DFT results

The (010) surface of TaLaO$_4$ (Cmc2$_1$, orthorhombic) (film thickness 22.5 Å) was studied in PET-OMAD-S (machine-learned potential), where its surface energy σ equals 0.5 J/m².
Within DFT-PBEsol, the (11-20) surface of CoMn (P-6m2, hexagonal) (film thickness 4.9 Å) (remark: doubtful) is found to have a workfunction of 4.3 eV.
Within HSE06@PBE, the (100) surface of matlockite-type BaFCl (P4/nmm) (11.1 Å film) is found to have a calculated minimum direct band gap of 6.148 eV.
Within DFT-PBEsol, a neutral Zn vacancy defect (Vac$_\text{Zn}$) in ZnMg (P6$_3$/mmc, hexagonal) (36-site supercell, μ_Zn at the Zn-rich limit) is found to have an E$_{form}$ of 0.4 eV.